Simulation summary

the reaction Ni(CH2CHCH2)(Cp)* → Ni(CH2CHCH2)* + (Cp)* on Ni/Si-terminated NiSi(111) precovered with 4.3 I per nm², 1.16 nm² cell
functional: rev-vdW-DF2
remark: this method missed its lab check on clean surfaces' barriers; the layer rearranges into a higher form than its reference, and a lower one may exist; any barrier to entering the layer is left out; DFT didn't follow the whole path
transition-state energy referenced to the vapor-phase reactant: -0.16 eV

the reaction SiH2I2* → SiH2I* + I* on Si-terminated NiSi2(111) precovered with 1.7 PF3 per nm², 1.15 nm² cell
functional: RPBE//rev-vdW-DF2
remark: any barrier to entering the layer is left out; only an estimate, as no saddle converged
transition-state energy referenced to the vapor-phase reactant: 0.59 eV

reaction Hf(N(CH3)2)4* → Hf(CH3NCH2)(N(CH3)2)3* + H* on Si-terminated HfSi(210) (axes b < c < a)
functional: RPBE//rev-vdW-DF2
transition-state energy referenced to the vapor-phase reactant: 1.13 eV

reaction Ir(MeCp)(cod)* → Ir(cyclo[C(CH2)CHCHCHCH])(cod)* + H* on Ir(211) precovered with 7.7 CO per nm², 1.82 nm² cell, cod: 1,5-cyclooctadiene
functional: RPBE//rev-vdW-DF2
remark: any barrier to entering the layer is left out
transition-state energy referenced to the vapor-phase reactant: 2.13 eV

MoO2Br2* → MoOBr2* + O* on Mo(321) already carrying 16.2 × 10¹⁴ B adatoms/cm², lateral cell area: 1.11 nm²
functional: optB88-vdW//rev-vdW-DF2
remark: the same calculation in rev-vdW-DF2 missed its lab check on clean surfaces' barriers; the barrier may be too high, as the path starts above the reactants' lowest state; the surface itself rearranges; the layer rearranges into a higher form than its reference, and a lower one may exist; the search may have missed a lower arrangement of the layer; a lower path, on which other bonds change too, may exist; further bonds break past the saddle
transition-state energy referenced to the vapor-phase reactant: -2.52 eV
change in transition-state energy from the clean surface, with both energies relative to the gas: 3.63 eV

HCOOH(ads) → CHOH(ads) + O(ads) on acetylacetonate-covered Rh(111) (1.3 ligands/nm²), 1.57 nm² cell, acac: acetylacetonate
functional: rev-vdW-DF2
remark: this method missed its lab check on clean surfaces' barriers; the barrier may be too high, as the path starts above the reactants' lowest state; any barrier to entering the layer is left out
transition-state energy referenced to the vapor-phase reactant: 0.20 eV

AlH3–N(CH3)3 bond cleavage in adsorbed AlH3(N(CH3)3) on Ru(0001) precovered by 11.8 F/nm², giving AlH3* + N(CH3)3*, lateral cell area: 1.02 nm²
functional: rev-vdW-DF2
remark: this method missed its lab check on clean surfaces' barriers; any barrier to entering the layer is left out; only an estimate, as no saddle converged
transition-state energy referenced to the vapor-phase reactant: -1.71 eV

the reaction Rh(CH2CHCH2)(CO)2* → Rh(CH2CCH2)(CO)2* + H* on Si-terminated MnP-type RhSi(011) (axes b < a < c) precovered with 3.8 CH2CHCH2 per nm², 1.58 nm² cell
functional: optB88-vdW//rev-vdW-DF2
remark: the same calculation in rev-vdW-DF2 missed its lab check on clean surfaces' barriers; the layer has a lower arrangement that the search missed; the surface itself rearranges; the barrier may be too low, as DFT didn't follow the whole path; any barrier to entering the layer is left out
transition-state energy referenced to the vapor-phase reactant: -0.13 eV